Task: estimate the r2SCAN result for the (0 0 1) facet of As2 Ca1 Co4 (space group P4$_2$/mnm, No. 136) (film thickness 9.0 Å).
Answer: magnetization M 0.99 μB per atom

Q: What does HSE06 give for the (1 0 1) facet of Co5 Si1 (space group P4/mmm, No. 123) (film thickness 9.9 Å) (remark: doubtful: the cells may be in different spin or electronic states, so their differences needn't come from the stated change)?
A: The magnetization M is 1.43 μB per atom.

Q: What does PBEsol+SOC give for Nd1 Ni1 Sb2 (space group P4/nmm, No. 129)?
A: The magnetization M is 0.82 μB per atom.

Q: What does HSE06 give for the (11-20) surface of RhCoNiAl3 (space group P3m1) (4.1 Å film)?
A: The magnetization M is 0.25 μB per atom.

Q: What does HISS give for the (11$\bar{2}$0) facet of Au1 Mn2 N1 (space group R$\bar{3}$m, No. 166) (film thickness 8.6 Å)?
A: The magnetization M is 1.95 μB per atom.

Task: estimate the r2SCAN result for the (0 1 0) facet of thallium manganese trichloride (space group Pnma, No. 62) (film thickness 5.6 Å).
Answer: magnetization M 1.00 μB per atom

Q: What does PBEsol+SOC give for Co3Si (space group I4/mcm)?
A: The magnetization M is 0.43 μB per atom.

Q: What does r2SCAN give for the (10$\bar{1}$1) facet of Mn3 Sn2 (space group R$\bar{3}$m, No. 166) (film thickness 4.5 Å) (remark: not the ground state)?
A: The magnetization M is 2.36 μB per atom.

Q: What does r²SCAN+D3(BJ) give for the (11$\bar{2}$0) facet of La2 O6 V1 Zn1 (space group R$\bar{3}$, No. 148) (film thickness 5.6 Å)?
A: The magnetization M is 0.10 μB per atom.

Q: What does PBEsol give for O12 V6 W1 (space group R$\bar{3}$, No. 148)?
A: The magnetization M is 0.63 μB per atom.

Q: What does PBEsol+SOC give for the (0 0 1) facet of Fe1 La1 Si2 (space group Cmcm, No. 63) (film thickness 4.0 Å)?
A: The magnetization M is 0.40 μB per atom.

Q: What does HSE12s give for the (1 1 0) facet of Co1 Fe2 Pd3 (space group P4/mmm, No. 123) (film thickness 5.6 Å) (remark: doubtful: the cells may be in different spin or electronic states, so their differences needn't come from the stated change)?
A: The magnetization M is 1.70 μB per atom.

Task: estimate the HSE06 result for the (0 1 0) facet of Ba1 Cr1 O4 Sr1 (space group P2$_1$/m, No. 11) (film thickness 14.4 Å).
Answer: magnetization M 0.29 μB per atom

Task: estimate the LDA result for the (1 0 0) facet of Pt7 V1 (space group I4/mmm, No. 139) (film thickness 5.8 Å).
Answer: magnetization M 0.07 μB per atom

Task: estimate the TASK result for the (11$\bar{2}$0) facet of Li1 O3 U1 (space group R3c, No. 161) (film thickness 10.8 Å).
Answer: magnetization M 0.20 μB per atom

Task: estimate the HSE12 result for the (0 0 1) facet of Ga6 Mn5 (space group Immm, No. 71) (film thickness 17.7 Å).
Answer: magnetization M 1.75 μB per atom